| compound | space group | case | functional | remark | lattice relaxation energy in charge state -3, starting from the relaxed structure of charge state -4 [eV] | S (q = -3, from the q = -4 geometry) | effective harmonic phonon energy of the q = -3 potential energy curve in the -3/-4 configuration coordinate diagram [meV] | lattice relaxation energy in charge state -4, starting from the relaxed structure of charge state -3 [eV] | S (q = -4, from the q = -3 geometry) | effective harmonic phonon energy of the q = -4 potential energy curve in the -3/-4 configuration coordinate diagram [meV] |
|---|---|---|---|---|---|---|---|---|---|---|
| o-HfO2 | Pca2_1, #29 | Vac_Hf defect, overall spin moment 1 μB when the defect charge is -3, 0 μB when it is -4, metastable arrangement when it is -4 | DD-r2SCAN | one charge is never the lowest (negative U); such values missed their lab check | 1.55 | 47 | 29 | 1.72 | 50 | 31 |